Computed values

the decomposition of surface-bound CCCHCHCHCC to surface-bound CCCHCCHCC and hydrogen adatom on Ru(10-15) was studied in rev-vdW-DF2 (remark: not checked against measurements), where its reaction energy relative to isolated adsorbed species, without coadsorbate interactions equals -0.13 eV.
the reaction RhF* → Rh* + F* on Rh(111) was studied in RPBE//rev-vdW-DF2 (remark: this method puts whole depositions too far uphill), where its reaction energy relative to isolated adsorbed species, without coadsorbate interactions equals 0.81 eV.
CCHCH(O)CCC* → CCCCHO* + CHC* on Mo(110) was studied in optB88-vdW//rev-vdW-DF2 (remark: not checked against measurements), where its reaction energy relative to isolated adsorbed species, without coadsorbate interactions equals -1.01 eV.
the reaction MoBr4* + Si* → MoBr3* + SiBr* on Mo/Si-terminated tetragonal MoSi2(110) was studied in r²SCAN+rVV10//rev-vdW-DF2 (remark: this method puts whole depositions too far uphill), where its reaction energy relative to isolated adsorbed species, without coadsorbate interactions equals 1.05 eV.
Within rev-vdW-DF2, CH3N(C)CH* → CH3NC* + CH* on W(110) (remark: not checked against measurements) is found to have a reaction energy relative to isolated adsorbed species, without coadsorbate interactions of -1.41 eV.
Within rev-vdW-DF2//r²SCAN+rVV10, the reaction [CHO2]* + Hf(NMe2)4 → NMe2* + [CHO2]Hf(NMe2)3 (Hf(NMe2)4 = tetrakis(dimethylamido)hafnium) at a full inhibitor layer of HCOOH (bound by HCOOH + NH2* → CHO2* + NH3; 4.3 per nm²), less one molecule per cell, on amorphous Si3N4 with 4.3 NH2 and 4.3 NH per nm² (1.16 nm² cell) (remark: not checked against measurements; its edge-sharing tetrahedra may be unusually reactive; one patch of a glass that a learned potential made; the slab has a lower form) is found to have an adsorbed-product state energy with respect to the isolated reactants of -1.39 eV and a ΔE_rxn (separated reactants → separated products) of -0.76 eV.
Within rev-vdW-DF2//r²SCAN+rVV10, the reaction O-H* + MoCl5 → O-MoCl4* + HCl at a full inhibitor layer of CF3COOH (bound by CF3COOH + OH* → C2O2F3* + H2O; 3.4 per nm²) on amorphous SiO2 with 4.1 OH per nm² (1.45 nm² cell) (remark: not checked against measurements; one patch of a glass that a learned potential made; the slab has a lower form) is found to have a ΔE_rxn (separated reactants → separated products) of 0.86 eV.
Within r²SCAN on r²SCAN+rVV10 geometries, the reaction Hf-O + H2O → Hf-OH + H-O of one molecule with one Hf-O bond in HfO2 with an amorphous structure (at one 2.21 Å bond picked as typical, with the attacked Hf bonded to 6 O, and the leaving O to 4 Hf at angles of 92°, 97° and 121° to the bond) (remark: the same calculation in r2SCAN+rVV10 missed its lab check on reaction energies; a learned potential made the glass; other bonds change too; the search is unsure in glasses with a metal) is found to have a ΔEr with respect to the isolated gas molecule and the empty glass host (exothermic if < 0) of 1.33 eV.